First-principles data

CH3C(CH)CHC(CH2)CH3* + O* -> CH3C(CH)CHC(CH)CH3* + OH* on Ru (10-15)
functional: rev-vdW-DF2
C-H distance in the transition state (breaking bond): 1.41 Å
H-O distance in the transition state (forming bond): 1.31 Å
magnitude of the transition state's imaginary frequency (rigid slab): 1604 cm-1
net Bader charge on the adsorbate in the transition state: -1.38 e
zero-point correction to the forward barrier: -0.09 eV

the reaction Mo(EtCp)2* + O* → Mo(cyclo[C(CH2CH2)CHCHCHCH])(EtCp)* + OH* on Mo(110)
functional: rev-vdW-DF2
C-H distance in the transition state (breaking bond): 1.59 Å
H-O distance in the transition state (forming bond): 1.10 Å
magnitude of the transition state's imaginary frequency (rigid slab): 540 cm-1
net Bader charge on the adsorbate in the transition state: -2.22 e
zero-point correction to the forward barrier: -0.12 eV

CH3CH(CH3)NC(CH3)NC(CH3)CH3* → CH3CH(CH3)NC(CH3)NC(CH2)CH3* + H* on Al/Ni-terminated NiAl(110)
functional: rev-vdW-DF2
C-H distance in the transition state (breaking bond): 1.40 Å
magnitude of the transition state's imaginary frequency (rigid slab): 832 cm-1
net Bader charge on the adsorbate in the transition state: -1.16 e
zero-point correction to the forward barrier: -0.14 eV

reaction cyclo[CH2CH2CH2CH2CH2CH]* → cyclo[CH2CH2CH2CH2CHCH]* + H* on Si-terminated C49-TiSi2(021) (axes a < c < b)
functional: rev-vdW-DF2
C-H distance in the transition state (breaking bond): 1.90 Å
magnitude of the transition state's imaginary frequency (rigid slab): 455 cm-1
net Bader charge on the adsorbate in the transition state: -1.34 e
zero-point correction to the forward barrier: -0.19 eV

elementary step cyclo[CH2CH2CH2CH2CH2]* → cyclo[CH2CH2CH2CH2CH]* + H* on the Co/Si-terminated CoSi(100) surface
functional: rev-vdW-DF2
C-H distance in the transition state (breaking bond): 1.71 Å
magnitude of the transition state's imaginary frequency (rigid slab): 555 cm-1
net Bader charge on the adsorbate in the transition state: -0.26 e
zero-point correction to the forward barrier: -0.10 eV

reaction Ir(MeCp)(chd)* + O* → Ir(cyclo[C(CH2)CHCHCHCH])(chd)* + OH* on Ir(111), chd: 1,3-cyclohexadiene
functional: rev-vdW-DF2
C-H distance in the transition state (breaking bond): 1.32 Å
H-O distance in the transition state (forming bond): 1.26 Å
magnitude of the transition state's imaginary frequency (rigid slab): 1001 cm-1
net Bader charge on the adsorbate in the transition state: -0.52 e
zero-point correction to the forward barrier: -0.11 eV

the reaction CH3N* → CH2N* + H* on Ni-terminated δ-Ni2Si(100) (axes b < a < c)
functional: rev-vdW-DF2
C-H distance in the transition state (breaking bond): 1.69 Å
magnitude of the transition state's imaginary frequency (rigid slab): 667 cm-1
net Bader charge on the adsorbate in the transition state: -1.01 e
zero-point correction to the forward barrier: -0.14 eV

reaction Rh(cod)(Cp)* + O* → Rh(cyclo[CH2CH2CHCHCH2CHCHCH])(Cp)* + OH* on Rh(111) precovered with 5.1 O per nm², 1.57 nm² cell, cod: 1,5-cyclooctadiene
functional: rev-vdW-DF2
C-H distance in the transition state (breaking bond): 1.56 Å
H-O distance in the transition state (forming bond): 1.09 Å
magnitude of the transition state's imaginary frequency (rigid slab): 514 cm-1
net Bader charge on the adsorbate in the transition state: -0.04 e
zero-point correction to the forward barrier: -0.16 eV

CH3CH2C(ads) → CH3CHC(ads) + H(ads) on Al-terminated Al3Ta(110)
functional: rev-vdW-DF2
C-H distance in the transition state (breaking bond): 1.55 Å
magnitude of the transition state's imaginary frequency (rigid slab): 668 cm-1
zero-point correction to the forward barrier: -0.15 eV

N(CH3)2* → CH3NCH2* + H* on Hf/N-terminated HfN(100)
functional: rev-vdW-DF2
remark: the program warned about an electronic state; the barrier may be too low, as DFT didn't follow the whole path
C-H distance in the transition state (breaking bond): 2.09 Å
magnitude of the transition state's imaginary frequency (rigid slab): 103 cm-1
net Bader charge on the adsorbate in the transition state: -0.70 e
zero-point correction to the forward barrier: -0.11 eV

reaction Mo(N(CH3)2)2* → Mo(CH3NCH2)(N(CH3)2)* + H* on Si-terminated hexagonal MoSi2(10-11)
functional: rev-vdW-DF2
remark: the barrier may be too low, as DFT didn't follow the whole path
C-H distance in the transition state (breaking bond): 1.57 Å
magnitude of the transition state's imaginary frequency (rigid slab): 872 cm-1
net Bader charge on the adsorbate in the transition state: -0.17 e
zero-point correction to the forward barrier: -0.14 eV

the reaction CH3CHCH* → CH3CCH* + H* on Si-terminated NbSi2(10-12)
functional: rev-vdW-DF2
C-H distance in the transition state (breaking bond): 1.57 Å
magnitude of the transition state's imaginary frequency (rigid slab): 787 cm-1
net Bader charge on the adsorbate in the transition state: -1.71 e
zero-point correction to the forward barrier: -0.15 eV

H transfer from adsorbed cyclo[CCH2CHCHCHCH2CH2CH] to the Si-terminated IrSi(011) surface (indexed with b < a < c) to form adsorbed cyclo[CCHCH2CH2CHCHCHCH]
functional: rev-vdW-DF2
C-H distance in the transition state (breaking bond): 1.64 Å
magnitude of the transition state's imaginary frequency (rigid slab): 337 cm-1
net Bader charge on the adsorbate in the transition state: -1.04 e
zero-point correction to the forward barrier: -0.18 eV

CH3NCH2(ads) → CH3NCH(ads) + H(ads) on Si-terminated NiSi2(111)
functional: rev-vdW-DF2
C-H distance in the transition state (breaking bond): 1.70 Å
magnitude of the transition state's imaginary frequency (rigid slab): 776 cm-1
net Bader charge on the adsorbate in the transition state: -1.40 e
zero-point correction to the forward barrier: -0.15 eV

the reaction CH3O* → HCHO* + H* on Si-terminated PtSi(011) (axes b < a < c)
functional: rev-vdW-DF2
C-H distance in the transition state (breaking bond): 2.00 Å
magnitude of the transition state's imaginary frequency (rigid slab): 433 cm-1
net Bader charge on the adsorbate in the transition state: -0.98 e
zero-point correction to the forward barrier: -0.17 eV

CH3CH2C(ads) → CH3CHC(ads) + H(ads) on Al-terminated Al3Ti(110)
functional: rev-vdW-DF2
C-H distance in the transition state (breaking bond): 1.64 Å
magnitude of the transition state's imaginary frequency (rigid slab): 662 cm-1
net Bader charge on the adsorbate in the transition state: -2.30 e
zero-point correction to the forward barrier: -0.16 eV